monoclinic silicon diphosphate, conduction electrons by r2SCAN+SOC => Seebeck coefficient at 900 K (doping 1e+18 per cm³) -550 μV/K, Seebeck coefficient at 900 K (doping 1e+19 per cm³) -352 μV/K, Seebeck coefficient at 900 K (doping 1e+20 per cm³) -166 μV/K
β-sodium metagallate, holes by r2SCAN+SOC => Seebeck coefficient at 300 K (doping 1e+18 per cm³) 694 μV/K, Seebeck coefficient at 300 K (doping 1e+19 per cm³) 496 μV/K, Seebeck coefficient at 300 K (doping 1e+20 per cm³) 306 μV/K, Seebeck coefficient at 300 K (doping 1e+21 per cm³) 156 μV/K
GeS4Sc2 in Pnma, orthorhombic by r2SCAN => strongest infrared line 261 cm-1, strongest infrared line's intensity 703 km/mol, total infrared intensity 5392 km/mol, highest polar longitudinal frequency 387 cm-1
CrLiS2 in P-3m1, trigonal by r2SCAN => nearest neighbours (Cr–S) 2.42 Å, nearest neighbours (Li–S) 2.61 Å
NZP-type O12P3TlZr2 by r2SCAN => mean on site force constant (Tl) 27 N/m, mean on site force constant (Zr) 388 N/m, mean on site force constant (P) 1005 N/m, mean on site force constant (O) 344 N/m
Se2TbTl in R-3m, rhombohedral, conduction electrons by HSE06 => Seebeck coefficient at 900 K (doping 1e+18 per cm³) -761 μV/K, Seebeck coefficient at 900 K (doping 1e+19 per cm³) -563 μV/K, Seebeck coefficient at 900 K (doping 1e+20 per cm³) -365 μV/K, Seebeck coefficient at 900 K (doping 1e+21 per cm³) -177 μV/K
La2O4Pt in Cmce, orthorhombic, holes by HSE06+SOC => Seebeck coefficient at 900 K (doping 1e+18 per cm³) 828 μV/K, Seebeck coefficient at 900 K (doping 1e+19 per cm³) 630 μV/K, Seebeck coefficient at 900 K (doping 1e+20 per cm³) 432 μV/K, Seebeck coefficient at 900 K (doping 1e+21 per cm³) 237 μV/K
CsCu2Sc3Te6 in C2/m by HSE06+SOC => undoped carriers of each sign (300 K) 1.3e+15 per cm³, undoped carriers of each sign (600 K) 4.2e+17 per cm³, undoped carriers of each sign (900 K) 4e+18 per cm³
Li2SeO4·H2O in P21, monoclinic by r2SCAN => rms displacement at 298 K (Li, a) 0.136 Å, rms displacement at 298 K (Li, b) 0.131 Å, rms displacement at 298 K (Li, c) 0.128 Å, rms displacement at 298 K (H, a) 0.199 Å, rms displacement at 298 K (H, b) 0.258 Å, rms displacement at 298 K (H, c) 0.228 Å
DyCoSn2 in P-1 by r2SCAN => percent change of axes for 1 percent of volume (a) 0.40, percent change of axes for 1 percent of volume (b) 0.50, percent change of axes for 1 percent of volume (c) 0.13
ordered Cd0.5Zn0.5O in P-4m2, tetragonal, 300 K by r2SCAN => frequency below which heat is carried (50%) 64 cm-1, frequency below which heat is carried (90%) 136 cm-1
BaZn(BO3)F in P-6 by r2SCAN => largest longitudinal e 0.25 C/m², largest longitudinal d 3.2 pC/N, largest shear d 6.4 pC/N, size of hydrostatic d 0.0 pC/N, largest longitudinal g 40.3 mV m/N, largest thickness coupling k2 0.5 %
AgAuBa4O6 in Cmcm, orthorhombic, 300 K by r2SCAN => frequency below which heat is carried (50%) 43 cm-1, frequency below which heat is carried (90%) 127 cm-1
AlCaCu4 in Cmmm, orthorhombic by r2SCAN => resistivity rise at 300 K 0.37 % per K, resistivity at 77 K 1.3 μΩ cm, resistivity of 8nm wire along best of three axes at 300 K 13 μΩ cm, current weighted mean free path at 300 K 11 nm, Drude lifetime at 300 K 12 fs, electronic thermal conductivity by Wiedemann Franz at 300 K 87 W/(m K)
molybdenum(III) chloride in P-31c, trigonal, 600 K by r2SCAN+U+rVV10 => median free path (heat carriers) 9.8 nm, median speed (heat carriers) 2.0 km/s, median lifetime (heat carriers) 4.2 ps
hcp Re in P63/mmc by r2SCAN => strongest Raman line 115 cm-1